* AlPBr5Cl3 in R3: r2SCAN+D4 density 2.74 g/cm³, energy above competing phases 33 meV/atom
* LiIrSb in P4/nmm: r2SCAN density 9.66 g/cm³, energy above competing phases -1 meV/atom, cohesive energy 4.21 eV/atom, states at Fermi level 0.46 per eV per atom
* Rb2Te5 in Cmcm: r2SCAN+rVV10 density 4.96 g/cm³, energy above competing phases -20 meV/atom, cohesive energy 2.67 eV/atom
* TiGe2SiO8 in C2: r2SCAN+rVV10 density 3.29 g/cm³, energy above competing phases 134 meV/atom, cohesive energy 5.81 eV/atom